First-principles data

DFT-r2SCAN gives the (001) surface of LiLa4Te5 in I4 (remark: on the second side of (001), next to La) an energy barrier for H2 dissociation from the molecularly adsorbed state (r²SCAN) of 0.99 eV, an Ea(H2(g) dissociative adsorption, r2SCAN) of 0.86 eV, a r2SCAN final-state (FS) energy of H2 split into neighbouring adsorbates of 0.36 eV and an energy of the H2 dissociation transition state with the r2SCAN functional of 0.86 eV.
DFT-r2SCAN gives the Be1 Ga2 O4 (121) surface in #62 a surface energy σ of 1.54 J m-2.